Calculated properties

We ran PET-OMat-S (machine-learned potential) on Co₃GaSc₂ [R3̄m] (-1% uniaxial strain along [1-100]) and found that its strain energy is 0.631 meV atom⁻¹ and its stress along the uniaxial loading direction (positive for tension) is -1.379 GPa. When zinc-blende MgSe [F-43m] (+2.25% biaxial strain in the (111) plane, other dimensions held) is calculated with PBEsol, the strain energy is 8.623 meV atom⁻¹ and the avg. in-plane stress (+ = tension) is 2.291 GPa. We ran r2SCAN on ordered Sc₀.₅Ga₀.₅N [P3m1] (-4.5% uniaxial strain along [1-100], other dimensions held) and found that its strain energy is 22.95 meV atom⁻¹ and its stress along the uniaxial loading direction (positive for tension) is -12.59 GPa. We ran PBEsol on AlPS3Se [P1] (-0.8% biaxial strain in the (001) plane) and found that its strain energy is 0.178 meV atom⁻¹ and its avg. in-plane stress (+ = tension) is -0.153 GPa.